| formula | system | theory | remark | ΔE_TS (vs. separated reactants) [eV] | activation barrier from the adsorbed state [eV] |
|---|---|---|---|---|---|
| amorphous SiO2 film surface with an areal OH density of 4.1/nm² | reaction [C5H9O2]* + HfCp(NMe2)3 → NMe2* + [C5H9O2]Hf(C5H5)(NMe2)2 (HfCp(NMe2)3 = (cyclopentadienyl)tris(dimethylamido)hafnium) at a full inhibitor layer of pivalic acid (bound by tBuCOOH + OH* → C5H9O2* + H2O; 2.8 per nm²), 1.45 nm² periodic slab model | r2SCAN+rVV10 | not checked against measurements; a spectator ligand has slipped on or left its metal; one patch of a glass that a learned potential made; the slab has a lower form | 1.46 | 2.35 |